First-principles data

Q: What does rev-vdW-DF2 with HSE06 band edges give for Mo on Ga's site in Ga3AlP4 [P-43m] (an ordered alloy, with the pure elements as reservoirs) (remark: not checked against measurements)?
A: The midgap formation energy is 2.65 eV and the equilibrium charge state for a mid-gap Fermi level is 0.00 e.

Q: What does hybrid DFT (HSE06) give for sodium on the beryllium site (Na(Be)) in wurtzite BeO (each chemical potential set to the energy per atom of the pure element) (remark: a lower state may be missing; not checked against measurements)?
A: The midgap formation energy is 3.81 eV, the equilibrium charge state for a mid-gap Fermi level is -1 e, the E_form at the VBM (q = +1) is 6.86 eV, the E_form at the VBM (q = 0) is 7.50 eV and the E_form at the VBM (q = -1) is 8.60 eV.

Q: What does rev-vdW-DF2 with HSE06 band edges give for C on Sr's site in Aurivillius-phase SrBi2Ta2O9 [Cmc21] (with the pure elements as reservoirs) (remark: not checked against measurements)?
A: The midgap formation energy is 6.07 eV and the equilibrium charge state for a mid-gap Fermi level is 2 e.

Q: What does r²SCAN with HSE06 band edges give for interstitial Pd in HfSiO4 [I41/amd] (with the pure elements as reservoirs) (remark: a lower state may be missing; not checked against measurements)?
A: The midgap formation energy is 5.58 eV and the equilibrium charge state for a mid-gap Fermi level is 0.00 e.

Task: estimate the r²SCAN with HSE06 band edges + a polaron self-interaction correction result for potassium on the aluminum site (K(Al)) in ordered Ga0.875Al0.125As [F-43m] (ordered alloy, chemical potentials referenced to the elemental phases) (remark: not converged with the cell's size; not checked against measurements).
Answer: midgap formation energy 3.52 eV and equilibrium charge state for a mid-gap Fermi level -1 e

Task: estimate the r²SCAN with HSE06 band edges result for ruthenium on the carbon site (Ru(C)) in Si2CN4 [Aea2] (each chemical potential set to the energy per atom of the pure element) (remark: not converged with the cell's size; not checked against measurements).
Answer: midgap formation energy 4.93 eV and equilibrium charge state for a mid-gap Fermi level -1 e

Q: What does rev-vdW-DF2 with HSE06 band edges give for Se on F's site in rhombohedral YOF [R-3m] (with the pure elements as reservoirs) (remark: not checked against measurements)?
A: The midgap formation energy is 7.67 eV and the equilibrium charge state for a mid-gap Fermi level is -1 e.

Q: What does hybrid DFT (HSE06) give for bismuth on the indium site (Bi(In)) in ordered In0.25Al0.75As [P-43m] (ordered alloy, chemical potentials referenced to the elemental phases) (remark: not checked against measurements)?
A: The midgap formation energy is 2.16 eV, the equilibrium charge state for a mid-gap Fermi level is 0.00 e, the E_form at the VBM (q = +2) is 0.59 eV, the E_form at the VBM (q = +1) is 1.13 eV and the E_form at the VBM (q = 0) is 2.16 eV.

Task: estimate the hybrid DFT (HSE06) result for Er on Hf's site in HfZrO4 [P21] (an ordered alloy, with the pure elements as reservoirs) (remark: a hybrid suits this metal reservoir poorly; the guest's 4f shell is frozen; not checked against measurements).
Answer: midgap formation energy 0.81 eV, equilibrium charge state for a mid-gap Fermi level -1 e, E_form at the VBM (q = +1) 2.06 eV and E_form at the VBM (q = -1) 3.68 eV

Q: What does rev-vdW-DF2 with HSE06 band edges give for tantalum on the aluminum site (Ta(Al)) in ordered AlSb0.75As0.25 [P-43m] (ordered alloy, chemical potentials referenced to the elemental phases) (remark: not checked against measurements)?
A: The midgap formation energy is 3.19 eV and the equilibrium charge state for a mid-gap Fermi level is 1 e.

Q: What does hybrid DFT (HSE06) give for sulfur on the selenium site (S(Se)) in rhombohedral Bi2Se3 [R-3m] (Wyckoff 3a site with 6 Bi neighbours, mean distance 3.07 Å, chemical potentials set to the elemental phases) (remark: not checked against measurements)?
A: The midgap formation energy is 0.07 eV, the equilibrium charge state for a mid-gap Fermi level is 0.00 e and the E_form at the VBM (q = 0) is 0.07 eV.

Q: What does r²SCAN+rVV10 with HSE06 band edges give for the magnesium interstitial (Mg(i)) in rhombohedral Bi2Te3 (each chemical potential set to the energy per atom of the pure element) (remark: a lower state may be missing; not checked against measurements)?
A: The midgap formation energy is -1.11 eV and the equilibrium charge state for a mid-gap Fermi level is 2 e.

Q: What does rev-vdW-DF2 with HSE06 band edges give for selenium on the tellurium site (Se(Te)) in ZnTe (each chemical potential set to the energy per atom of the pure element) (remark: not checked against measurements)?
A: The midgap formation energy is -0.50 eV and the equilibrium charge state for a mid-gap Fermi level is 0.00 e.

Q: What does rev-vdW-DF2 with HSE06 band edges give for interstitial H in orthorhombic Sb2Se3 [Pnma] (with the pure elements as reservoirs) (remark: a lower state may be missing; not checked against measurements)?
A: The midgap formation energy is 0.35 eV and the equilibrium charge state for a mid-gap Fermi level is 1 e.

Task: estimate the rev-vdW-DF2 with HSE06 band edges result for manganese on the zinc site (Mn(Zn)) in ordered Mg0.125Zn0.875Se [F-43m] (ordered alloy, 4b site with 4 Se nearest neighbors at an average distance of 2.47 Å, chemical potentials set to those of the pure elements) (remark: not checked against measurements).
Answer: midgap formation energy 0.61 eV and equilibrium charge state for a mid-gap Fermi level 0.00 e

Q: What does hybrid DFT (HSE06) give for bismuth on the gallium site (Bi(Ga)) in luzonite-type Ga0.75Al0.25As (ordered alloy, chemical potentials referenced to the elemental phases) (remark: not checked against measurements)?
A: The midgap formation energy is 2.64 eV, the equilibrium charge state for a mid-gap Fermi level is 1 e, the E_form at the VBM (q = +2) is 1.42 eV, the E_form at the VBM (q = +1) is 1.80 eV and the E_form at the VBM (q = 0) is 2.65 eV.

Task: estimate the hybrid DFT (HSE06) result for iridium on the titanium site (Ir(Ti)) in rhombohedral BaTiO3 (each chemical potential set to the energy per atom of the pure element) (remark: a hybrid suits this metal reservoir poorly; not checked against measurements).
Answer: midgap formation energy 7.88 eV, equilibrium charge state for a mid-gap Fermi level -1 e, E_form at the VBM (q = +4) 3.80 eV, E_form at the VBM (q = +3) 3.96 eV, E_form at the VBM (q = +2) 4.53 eV and E_form at the VBM (q = +1) 6.11 eV

Q: What does hybrid DFT (HSE06) give for Ta on Ge's site in diamond-cubic Ge [Fd-3m] (with the pure elements as reservoirs) (remark: an unsure finite-size correction; a hybrid suits this metal reservoir poorly; not checked against measurements)?
A: The midgap formation energy is 3.19 eV, the equilibrium charge state for a mid-gap Fermi level is -1 e, the E_form at the VBM (q = 0) is 3.23 eV and the E_form at the VBM (q = -1) is 3.57 eV.

Task: estimate the hybrid DFT (HSE06) result for bromine on the tellurium site (Br(Te)) in Bi3SbTe6 [R-3m] (ordered alloy, Wyckoff position 3a, coordinated by 6 Bi at an average distance of 3.26 Å, chemical potentials referenced to the elemental phases) (remark: not checked against measurements).
Answer: midgap formation energy -0.59 eV, equilibrium charge state for a mid-gap Fermi level 1 e and E_form at the VBM (q = +1) -0.95 eV

Task: estimate the rev-vdW-DF2 with HSE06 band edges result for interstitial Li in 2H-MoTe2 [P63/mmc] (with the pure elements as reservoirs) (remark: a lower state may be missing; not checked against measurements).
Answer: midgap formation energy -0.58 eV and equilibrium charge state for a mid-gap Fermi level 1 e

Q: What does rev-vdW-DF2 with HSE06 band edges give for manganese on the zinc site (Mn(Zn)) in ordered ZnSe0.25S0.75 [P-43m] (ordered alloy, chemical potentials referenced to the elemental phases) (remark: not checked against measurements)?
A: The midgap formation energy is 0.52 eV and the equilibrium charge state for a mid-gap Fermi level is 0.00 e.

Task: estimate the r²SCAN with HSE06 band edges result for Al on Mg's site in MgZn3Se4 [P-43m] (an ordered alloy, with the pure elements as reservoirs) (remark: not checked against measurements).
Answer: midgap formation energy 0.62 eV and equilibrium charge state for a mid-gap Fermi level 1 e

Q: What does r²SCAN with HSE06 band edges give for interstitial Ti in InAlP2 [P-4m2] (with the pure elements as reservoirs) (remark: a lower state may be missing; not checked against measurements)?
A: The midgap formation energy is 1.49 eV and the equilibrium charge state for a mid-gap Fermi level is 1 e.

Task: estimate the rev-vdW-DF2 with HSE06 band edges result for zinc on the lead site (Zn(Pb)) in antiferroelectric PbZrO3 (site 4g, CN = 4 (O), d_avg = 2.50 Å, Δμ_i = 0 vs. the pure elements) (remark: not checked against measurements).
Answer: midgap formation energy 0.53 eV and equilibrium charge state for a mid-gap Fermi level 0.00 e

Q: What does hybrid DFT (HSE06) give for iridium on the tungsten site (Ir(W)) in WO3 [P2_1/c] (each chemical potential set to the energy per atom of the pure element) (remark: a hybrid suits this metal reservoir poorly; not checked against measurements)?
A: The midgap formation energy is 7.63 eV, the equilibrium charge state for a mid-gap Fermi level is -1 e, the E_form at the VBM (q = +3) is 5.84 eV, the E_form at the VBM (q = +2) is 5.99 eV, the E_form at the VBM (q = +1) is 6.83 eV and the E_form at the VBM (q = 0) is 7.69 eV.

Q: What does r²SCAN with HSE06 band edges give for P on O's site in beta-Ga2O3 [C2/m] (on the 4i site with 3 Ga neighbours at a mean 1.87 Å, with the pure elements as reservoirs) (remark: an unsure finite-size correction; not checked against measurements)?
A: The midgap formation energy is 4.51 eV and the equilibrium charge state for a mid-gap Fermi level is 5 e.

Task: estimate the r²SCAN with HSE06 band edges result for boron on the gallium site (B(Ga)) in ordered Ga0.25Al0.75P [P-43m] (ordered alloy, chemical potentials referenced to the elemental phases) (remark: not checked against measurements).
Answer: midgap formation energy 1.54 eV and equilibrium charge state for a mid-gap Fermi level 0.00 e

Q: What does r²SCAN with HSE06 band edges give for the platinum interstitial (Pt(i)) in cubic Sc2O3 [Ia-3] (each chemical potential set to the energy per atom of the pure element) (remark: a lower state may be missing; not checked against measurements)?
A: The midgap formation energy is 5.45 eV and the equilibrium charge state for a mid-gap Fermi level is 0.00 e.

Q: What does r²SCAN with HSE06 band edges give for tin on the zinc site (Sn(Zn)) in ordered Mg0.5Zn0.5O [Pmc2_1] (ordered alloy, chemical potentials referenced to the elemental phases) (remark: an unsure finite-size correction; not checked against measurements)?
A: The midgap formation energy is 0.30 eV and the equilibrium charge state for a mid-gap Fermi level is 2 e.

Task: estimate the hybrid DFT (HSE06) result for nickel on the aluminum site (Ni(Al)) in CuAu-ordered Ga0.5Al0.5As (ordered alloy, chemical potentials referenced to the elemental phases) (remark: a hybrid suits this metal reservoir poorly; not checked against measurements).
Answer: midgap formation energy 1.48 eV, equilibrium charge state for a mid-gap Fermi level -1 e, E_form at the VBM (q = 0) 2.03 eV, E_form at the VBM (q = -1) 2.40 eV and E_form at the VBM (q = -2) 3.98 eV

Q: What does hybrid DFT (HSE06) give for iodine on the arsenic site (I(As)) in zinc-blende BAs (each chemical potential set to the energy per atom of the pure element) (remark: not checked against measurements)?
A: The midgap formation energy is 5.73 eV, the equilibrium charge state for a mid-gap Fermi level is 2 e, the E_form at the VBM (q = +2) is 3.90 eV, the E_form at the VBM (q = +1) is 4.87 eV and the E_form at the VBM (q = 0) is 6.36 eV.

Task: estimate the hybrid DFT (HSE06) result for rhodium on the aluminum site (Rh(Al)) in ordered Ga0.5Al0.5Sb [P-4m2] (ordered alloy, chemical potentials referenced to the elemental phases) (remark: a lower state may be missing; a hybrid suits this metal reservoir poorly; not checked against measurements).
Answer: midgap formation energy 1.43 eV, equilibrium charge state for a mid-gap Fermi level 0.00 e, E_form at the VBM (q = +1) 1.18 eV and E_form at the VBM (q = 0) 1.43 eV